Simulation summary

We ran DFT (PBEsol) on Zn3Al2Ge3N8 in Pm, No. 6 (-2.4% strain along the [100] axis, no transverse cell relaxation) and found that its average nearest-neighbor distance ⟨d_NN⟩ is 1.843 angstrom, its shortest Ge–X distance (X in the first shell) is 1.757 angstrom and its d_max from Ge to its first coordination shell is 1.960 angstrom.